Compound  Symmetry  Case  Functional  Lattice constant a [Å]  Lattice constant b [Å]  Lattice constant c [Å]  Density [g/cm³]  Mean distance to the nearest neighbour [Å]
TaNb2P3  Immm  at 3 GPa  DFT-r2SCAN  3.562  5.019  10.72  7.963  2.480